With r²SCAN+U+rVV10, we obtain for WP$_{5}$O$_{15}$ (space group P2$_{1}$/m) a cell volume per atom of 14 Å3/atom.